Computed values

Sr3Zn4Sn2 [C2/m] was studied in DFT (r2SCAN), where its second-order elastic constant C44 equals 37.2 GPa, its second-order elastic constant C55 equals 20.8 GPa, its second-order elastic constant C66 equals 35.7 GPa, its second-order elastic constant C15 equals -19.2 GPa, its second-order elastic constant C25 equals 3.4 GPa and its second-order elastic constant C35 equals -12.1 GPa.
HoAu4 [I4/m] was studied in DFT (r2SCAN), where its second-order elastic constant C11 equals 154 GPa, its second-order elastic constant C12 equals 118 GPa, its second-order elastic constant C13 equals 117 GPa, its second-order elastic constant C33 equals 154 GPa, its second-order elastic constant C44 equals 49.0 GPa and its second-order elastic constant C66 equals 43.1 GPa.